First-principles data

Bi2Sb4SeTe8 (P3m1), neutral missing bismuth atom (site 1 of 2), 45-atom cell, from the pure elements / r2SCAN+D3(BJ) / ΔE_f 2.30 eV
ordered Ba0.5Sr0.25Ca0.25 (P4mm), neutral barium interstitial, 32-atom cell, from the pure elements / LDA (remark: doubtful: it includes the strain energy of another functional's geometry) / ΔE_f 1.53 eV
Ba5Bi2O2 (P4/mmm), neutral H interstitial, 36-atom cell, from the pure elements / r2SCAN+rVV10 (remark: doubtful: it includes the strain energy of another functional's geometry) / ΔE_f 0.35 eV
BiRh4Sn3Sr2 (P-4m2), neutral missing tin atom (5-fold site), 30-atom cell, from the pure elements / SOGGA (remark: doubtful: it includes the strain energy of another functional's geometry) / ΔE_f 3.74 eV